DFT results

* Ba3Hf2MnO9 (barium hafnium manganese oxide) (P-3m1): DFT (r2SCAN) maximum spin magnetic moment on a single atom 2.795 μ_B
* Fe5Al2Si (Fmmm), neutral Si-on-Fe antisite (14-fold site), 32-atom cell: DFT-PBEsol maximum spin magnetic moment on a single atom 2.207 μ_B
* (110)-oriented Cu2Ge3O8 surface (C2/m), 9.7 Å film: hybrid DFT (HSE06) (remark: not the ground state; doubtful: two programs disagree under PBEsol) maximum spin magnetic moment on a single atom 0.783 μ_B
* intermetallic MnAu8Cu2, (110) slab, about 8 Å thick (on the ordered crystal's own axes), with Pd for the outermost Au: DFT-PBEsol (remark: doubtful: the result may have an error that comes from the set-up or the analysis) maximum spin magnetic moment on a single atom 4.049 μ_B
* Li8TeSe3O16 (P2), neutral Li vacancy (site 5 of 5), 28-atom cell: DFT (r2SCAN) (remark: doubtful: the cell, or its vacuum, may be too small for this result) maximum spin magnetic moment on a single atom 0.432 μ_B
* In2HfO5 (indium hafnium oxide), (001) slab, about 11 Å thick (on the ordered crystal's own axes), with V for the outermost In: DFT-PBEsol (remark: doubtful) maximum spin magnetic moment on a single atom 1.350 μ_B
* BaAgVTe3 (barium silver vanadium telluride) (P2_1/m), (010)-oriented surface, 8.5 Å film: DFT (r2SCAN) maximum spin magnetic moment on a single atom 2.559 μ_B
* BeV2O6 (beryllium vanadium oxide) (C2), neutral native Be interstitial, 36-atom cell: PBE0 (remark: doubtful: differences from other cells or methods may come from unequal k-meshes, smearings or other settings) maximum spin magnetic moment on a single atom 0.773 μ_B
* LaIrCoO6 (lanthanum iridium cobalt oxide) (P312): hybrid DFT (HSE06) maximum spin magnetic moment on a single atom 1.343 μ_B
* beta-nickel oxalate: DFT-PBEsol (remark: not the ground state) maximum spin magnetic moment on a single atom 1.605 μ_B
* Al6As5P (P-4m2), neutral As monovacancy (site 1 of 3), 48-atom cell: DFT-PBEsol maximum spin magnetic moment on a single atom 0.080 μ_B
* hexagonal gadolinium indate: DFT (r2SCAN) maximum spin magnetic moment on a single atom 6.930 μ_B
* K2PuCl6 (C2/m): hybrid DFT (HSE06) maximum spin magnetic moment on a single atom 4.246 μ_B
* Ba3Ge2NiO8 (P-3m1): DFT (r2SCAN) maximum spin magnetic moment on a single atom 1.725 μ_B
* La6IrO12 (lanthanum iridium oxide) (R-3): DFT (r2SCAN) maximum spin magnetic moment on a single atom 1.399 μ_B
* FeBi2HfO6 (iron bismuth hafnium oxide) (P2_1/c), (010)-oriented surface, 9.0 Å film: r2SCAN+rVV10 maximum spin magnetic moment on a single atom 3.517 μ_B
* FrCsMn2Br6 (francium cesium manganese bromide) (P-6m2): LDA+U+SOC (remark: not the ground state) maximum spin magnetic moment on a single atom 4.568 μ_B, maximum on-site orbital magnetic moment (absolute value) 0.008 μ_B
* Mn2Hf2ZrS8 (manganese hafnium zirconium sulfide) (C2): DFT-PBEsol maximum spin magnetic moment on a single atom 3.963 μ_B, enthalpy of mixing ΔH_mix from the C2/m end members Mn2Zr3S8 and Mn2Hf3S8 -0.419 meV atom⁻¹
* TaVO5 (tantalum vanadium oxide) (Pnma), O-site C (site 3 of 4), 1 in 20: LDA+U (remark: doubtful: differences from other cells or methods may come from unequal k-meshes, smearings or other settings) maximum spin magnetic moment on a single atom 0.653 μ_B
* LiAg3Ru2O6 (lithium silver ruthenium oxide) (C2/m), (010)-oriented surface, 4.4 Å film: DFT (r2SCAN) maximum spin magnetic moment on a single atom 0.455 μ_B
* β-MgMoO4 (C2/m), Si substituting for O (site 2 of 5), 1 in 32: r2SCAN+rVV10 (remark: doubtful: differences from other cells or methods may come from unequal k-meshes, smearings or other settings) maximum spin magnetic moment on a single atom 0.423 μ_B
* La3MnGaS7 (P63): DFT (LDA) (remark: not the ground state) maximum spin magnetic moment on a single atom 4.530 μ_B
* GdNbO4 (P2/c), (010) surface, 10.9 Å film: mTASK maximum spin magnetic moment on a single atom 6.777 μ_B
* Ge2Si5Sn (P-42m), Sn-site Bi, 1 in 4: DFT-PBEsol (remark: doubtful: the run may have ended in a false, metastable or unconverged electronic or spin state) maximum spin magnetic moment on a single atom 0.000 μ_B